Simulation summary

bixbyite indium(III) oxide, Cr_In, charge +2, spin 1/2, on the In site with 6 O at a mean 2.19 Å, about C2 symmetry, nucleus: O with 1 Cr at 1.82 Å and 3 In at 2.32 to 2.36 Å, 1.82 Å from the atom with the most spin, mean of 2 alike; r2SCAN on HSE06 geometries; integrated spin magnetization in the atom's Voronoi volume 0.026 electrons
migration of the H atom deeper into W at its (100) surface, 1.2 H/nm², most stable surface site → most stable subsurface site within the top 2.15 Å, no tunneling correction; r2SCAN+rVV10 + harmonic transition-state theory on rescaled rev-vdW-DF2 geometries and vibrations (remark: the same calculation in rev-vdW-DF2 missed its lab check); log₁₀(k/s⁻¹) at 200 °C -6.2; log₁₀(k/s⁻¹) at 300 °C -2.8; log₁₀(k/s⁻¹) at 400 °C -0.4
HCOOH* to HCO* + OH* conversion on an acac-precovered Rh(111) surface (1.3 acac per nm²), 1.57 nm² cell, acac: acetylacetonate; harmonic transition-state theory on optB88-vdW//rev-vdW-DF2 (remark: the same calculation in rev-vdW-DF2 missed its lab check on clean surfaces' barriers; the barrier may be too high, as the path starts above the reactants' lowest state); 200 °C forward rate constant, log10(k/s⁻¹) 6.4; 300 °C forward rate constant, log10(k/s⁻¹) 7.5; 400 °C forward rate constant, log10(k/s⁻¹) 8.2; log10 of the reverse rate coefficient in s⁻¹ per surface site at 300 °C, for unit coverages of the reacting species 7.3
c-silicon, Be_Si, charge -1, spin 1/2, about Cs symmetry, nucleus: Si with 4 Si at 2.36 to 2.37 Å, 2.36 Å from the atom with the most spin, mean of 2 alike; HSE (remark: probably depends on the cell's size; the isotropic part lacks core polarization); eigenvalue of A(²⁹Si) closest to zero 2.50 MHz; median-magnitude eigenvalue of A(²⁹Si) 3.49 MHz; silicon-29 hyperfine interaction along the principal axis of strongest coupling -6.11 MHz